We ran transition-state theory on rev-vdW-DF2//r²SCAN+rVV10 on the reaction SiH3CH3(g) → SiH2CH3* + H* (dissociative adsorption) at the two atoms of the upper terrace's last dimer (bare Si and bare Si) on clean Si(001)-2×1 with rebonded SB steps (4.73 nm² cell) (remark: r2SCAN+rVV10 missed its lab check on barriers; the steps were kept buckled, though a level form with spins is lower in some methods) and found that its log10 of the rate of crossing the barrier in s⁻¹ (from the gas at 1 Torr, per free site, 400 °C) is 2.1, its log10 of the rate of crossing the barrier in s⁻¹ (from the gas at 1 Torr, per free site, 600 °C) is 2.1, its log10 of the rate of crossing the barrier in s⁻¹ (from the gas at 1 Torr, per free site, 800 °C) is 2.2 and its log10 of the rate of crossing the barrier in s⁻¹ (from the gas at 1 Torr, per free site, 1000 °C) is 2.2.

We ran transition-state theory on RPBE//r²SCAN+rVV10 on the etch step (*Ge)(*GeH)(*Si)Si(OH) + H2O(g) → (*GeH)(*Si)Si(OH)2 + *GeH (H2O breaking the Si-Ge back bond) on OH/H-terminated Si$_{0.5}$Ge$_{0.5}$(100) (OH on Si and H on Ge in each dimer, alternating sides of the row) (Si site, nearest neighbors before the step: O 1.66 Å, Si 2.36 Å, Ge 2.39 Å, Ge 2.47 Å, bond broken: 2.39 Å, cell area: 1.22 nm²) (remark: r2SCAN+rVV10 missed its lab check on barriers; one random arrangement of the alloy) and found that its log10 of the rate of crossing the barrier in s⁻¹ (from the gas at 1 Torr, per free site, 25 °C) is -22.6, its log10 of the rate of crossing the barrier in s⁻¹ (from the gas at 1 Torr, per free site, 250 °C) is -12.4, its log10 of the rate of crossing the barrier in s⁻¹ (from the gas at 1 Torr, per free site, 600 °C) is -6.9, its log10 of the rate constant of crossing the barrier in s⁻¹ (from the adsorbed state, 25 °C) is -15.1 and its log10 of the rate constant of crossing the barrier in s⁻¹ (from the adsorbed state, 250 °C) is -3.5.